| formula | case | method | number of vacant Al sites left | number of vacant O sites left | number of atoms left out of place (interstitial, shifted or on another element's site) | number of atoms that took a like atom's site | final distance of the struck atom from its site [Å] |
|---|---|---|---|---|---|---|---|
| alumina | primary knock-on aluminum atom, corundum phase, site bonded to 6 oxygen atoms, 190-atom box at 0 K, one simulation with 81 eV transferred to the atom, knock-on in the [1 -0.12 -0.88 -0.05] direction, 38° from head-on with a bonded neighbor, initial line of flight missing the aluminum atom 2.7 Å ahead by 0.8 Å | r2SCAN molecular dynamics | 0.00 | 1 | 2 | 0.00 | 0.0 |